Calculated properties

Within DFT-LDA, SrNi5 [P6/mmm] (remark: doubtful) is found to have a volume per atom of 13.3 A^3/atom.
InNaSe [P4/mmm] was studied in DFT-LDA, where its Debye temperature from elastic wave velocities equals 188.4 K.
Within GGA-PBEsol, IrSi2 [Fm-3m] (-2.4% uniaxial strain along [001]) is found to have a lowest optical-branch frequency at the BZ center (negative for an imaginary mode) of 268.0 cm^-1.
Within GGA-PBE, TiSi<sub>2</sub>C<sub>3</sub> [I-4m2] (biaxial ε<sub>∥</sub> = -1%, (001) plane) (remark: without LO-TO splitting) is found to have a highest-frequency Γ mode without LO–TO splitting of 823 cm^-1.
Within optB88-vdW, SnGe<sub>7</sub> [Amm2] (uniaxial [100] strain of -1%) is found to have a density of states within about 0.2 eV of the Fermi energy of 0.059 states/eV per atom, a strain energy per atom of 0.641 meV/atom and an applied uniaxial stress (σ > 0 for tension) of -0.806 GPa.
PtTl<sub>2</sub> [I4/mcm] was studied in r²SCAN (remark: doubtful), where its density of states within about 0.2 eV of the Fermi energy equals 0.340 states/eV per atom.
AgNiCu<sub>2</sub> [R-3m] was studied in GGA-PBEsol, where its volume per atom equals 12.5 A^3/atom.
24R-zinc sulphide (ε<sub>biax</sub> = +3% in the (11-20) plane, all other strains zero) was studied in GGA-PBE, where its electron effective mass equals 0.16 m_e. Measurements on unstrained ZnS (phase not stated) find an electron mass of 0.28 m_e (300 K).
NiCu4 [R-3m] was studied in r²SCAN, where its density of states within about 0.2 eV of the Fermi energy equals 0.451 states/eV per atom.
Within r²SCAN, In<sub>3</sub>Ga<sub>2</sub>As<sub>5</sub> [R3m] (biaxial ε<sub>∥</sub> = +1.6%, (11-20) plane) is found to have a unit-cell parameter c of 52.35 Å, a ρ of 5.321 g/cm^3, an average nearest-neighbor distance of 2.545 Å, a d<sub>min</sub>(In–first shell) of 2.615 Å, a longest In–neighbour distance in the first coordination sphere of 2.676 Å and an ε<sub>⊥</sub> (normal to the (11-20) plane) of -0.951 %.
Within r²SCAN, wurtzite cadmium selenide [P6<sub>3</sub>mc] (biaxial ε<sub>∥</sub> = +2.4%, (0001) plane) (remark: without LO-TO splitting) is found to have a highest-frequency Γ mode without LO–TO splitting of 181 cm^-1.
Within PBE+D3(BJ), Pd3Bi2AlCl2 [I-4m2] (at 2 GPa) is found to have a calculated E<sub>g</sub> of 0.00 eV.
An atomically thin sheet of GeBi<sub>2</sub>Te<sub>4</sub> was studied in HSE03 (remark: doubtful), where its ionisation energy equals 4.75 eV.
Mg<sub>4</sub>HfSiO<sub>8</sub> [F-43m] was studied in GGA-PBEsol, where its E<sub>f</sub> equals -2.96 eV/atom.
Within MACE-MPA-0 (machine-learned potential), Ti<sub>3</sub>CN<sub>2</sub> [Immm] is found to have a volume per atom of 9.7 A^3/atom.
Al<sub>2</sub>Cu [P-3m1] (ε<sub>biax</sub> = +2% in the (0001) plane, all other strains zero) was studied in GGA-PBE, where its density of states within about 0.2 eV of the Fermi energy equals 0.237 states/eV per atom and its average v<sub>F</sub> equals 10.17 10⁵ m/s.